Simulation summary

Calculations on orthorhombic FeS2 with DFT-LDA yield a computed band-gap energy of 0.9 eV.
Calculations on Se4SnTi (P3m1, no. 156) (external pressure of 1.5 GPa) with DFT-LDA yield a computed band-gap energy of 0.0 eV.
With r²SCAN, we obtain for Sc3InO6 (Pc) a computed band-gap energy of 4.4 eV.
With SCAN, we obtain for PtRu2Ta (Fm-3m, no. 225) a computed band-gap energy of 0.0 eV.